Simulation summary

tetragonal Ru₂Al₃ (1 0 1) (No. 139), slab thickness = 12.0 Å
functional: mTASK
density of states within about 0.2 eV of the Fermi level: 0.280 states/eV per atom

rhombohedral TiTa₂VC₃ (No. 160), Si_C defect (next to 3 Ta and 3 V), on 1 of 12 sublattice sites
functional: DFT-PBEsol
substitution energy: 1.94 eV

triclinic Pd₉PtAl₄ (No. 1), far configuration
functional: DFT-HSE06
density of states within about 0.4 eV of the Fermi level: 0.263 states/eV per atom

monoclinic K₃Sb₂ (No. 15)
functional: DFT-PBEsol
density of states within about 0.2 eV of the Fermi level: 0.755 states/eV per atom
shear modulus (Hill average): 7.28 GPa
Young's modulus (Hill average): 18.94 GPa
Poisson's ratio (Hill average): 0.300
longitudinal speed of sound in a polycrystal: 2.840 km/s
transverse speed of sound in a polycrystal: 1.518 km/s

YNbAsO (P4/nmm)
functional: SevenNet-0 (machine-learned potential)
energy of formation: -1.74 eV per atom

CsCNSe (Pnma), (010) surface, 9.5 Å film
functional: WC
electron affinity: 1.02 eV

orthorhombic NiCuSn₂ (No. 51)
functional: BLYP
density of states within about 0.4 eV of the Fermi level: 0.486 states/eV per atom

Cs5Na3Te8 (Cm)
functional: sX-LDA
remark: doubtful: the cells may differ in a second way, such as a distortion that only some of them made, so their differences needn't come from the stated change
computed band gap: 1.17 eV

orthorhombic ZnTiO₃ (0 1 0) (No. 36), slab thickness = 20.5 Å
functional: r2SCAN+rVV10
electron affinity: 3.79 eV

Al6NAsSb4 (C2), neutral Sb vacancy (site 1 of 4), 36-atom cell, from the pure elements
functional: DFT-r2SCAN
defect formation energy: 2.34 eV

Co (P6/mmm)
functional: HISS
remark: doubtful: the cells may be in different spin or electronic states, so their differences needn't come from the stated change
net moment: 1.90 μB per atom
experimental value: Co (close-packed): saturation moment per atom = 1.7 μB

PtCu2Al (C2/m)
functional: PET-OMat-S (machine-learned potential)
bulk modulus: 156 GPa

Sc3AuAl2 (P4/mmm), (110) surface, 12.0 Å film
functional: DFT-r2SCAN
surface energy: 1.35 J/m²

ordered W₀.₅Mo₀.₅Ge₂, thin (110)-oriented layer, roughly 9 Å in thickness, outermost Mo sites occupied by Ti
functional: DFT-r2SCAN
computed band gap: 0.00 eV

tetragonal ScFe₄As₂ (1 0 0) (No. 136), slab thickness = 3.5 Å
functional: PET-OMat-S (machine-learned potential)
surface energy: 1.49 J/m²

rhombohedral Mg₂MoInO₆ (No. 146)
functional: r2SCAN+D3(BJ)-ATM
largest spin moment on one atom: 0.621 μB

cubic YPd₇ (No. 225), neutral Vac_Pd defect (next to 10 Pd and 2 Y), 32-atom supercell, Pd-rich conditions
functional: DFT-PBEsol
defect formation energy: 1.35 eV

Mg2HfZr3In2 (Fmmm)
functional: DFT-r2SCAN
density: 6.993 g/cm³
mean distance to the nearest neighbour: 3.114 Å
lattice constant a: 8.804 Å
lattice constant b: 8.810 Å
lattice constant c: 8.944 Å
mean distance from Zr to its 12 nearest neighbours: 3.130 Å

tetragonal ZrRu₂SiGe (No. 107)
functional: LAK
energy of formation: -0.66 eV per atom

SnSi3C2Ge2 (Fmm2), neutral Ge-on-Si antisite (site 2 of 2), 32-atom cell, from the pure elements
functional: DFT-r2SCAN
remark: doubtful: the cells may differ in a second way, such as a distortion that only some of them made, so their differences needn't come from the stated change
defect formation energy: 0.03 eV

monoclinic ordered Sc₀.₃₇₅In₀.₃₇₅Ga₀.₂₅N (No. 8), neutral Vac_N defect (site 5 of 8), 48-atom supercell, referenced to the pure elements
functional: DFT-PBEsol
defect formation energy: 2.29 eV

L12 TiPt₃, Zr_Ti defect, on 1 of 8 sublattice sites
functional: DFT-r2SCAN
lattice constant a: 3.934 Å
mean distance from the doped site to its 12 nearest neighbours: 2.818 Å
change in volume per atom: 1.035 %

Hf2TiN3 (P21/m), (100) surface, 10.8 Å film
functional: DFT-HSE06
remark: doubtful: it includes the strain energy of another functional's geometry
surface energy: 2.52 J/m²

monoclinic NbW₃Se₆Te₂ (No. 6), neutral Liᵢ defect, 24-atom supercell
functional: DFT (LDA)
remark: doubtful: the cells may differ in a second way, such as a distortion that only some of them made, so their differences needn't come from the stated change
density of states within about 0.4 eV of the Fermi level: 0.217 states/eV per atom